| Crystal | System | Theory | Remark | Core-level W 4f7/2 binding energy (from the valence band maximum of amorphous In3GaZn2O8, calibrated to one measured line) [eV] |
|---|---|---|---|---|
| amorphous In$_{3}$GaZn$_{2}$O$_{8}$ with an amorphous Al$_{2}$O$_{3}$ overlayer | added W atom (bonded to 6 O at 1.78 to 2.17 Å; 6.6 Å into the amorphous In3GaZn2O8 from the interface) at W on In's site with added H (charge +3; spin moment 1 μB; 7.0 Å into the amorphous In3GaZn2O8 from the interface) in a stack | HSE06 ΔSCF | atoms' shifts narrowly missed their lab check; one small model of the interface; the mean of any spin-split line; includes a wider rearrangement of the stack | 32.90 |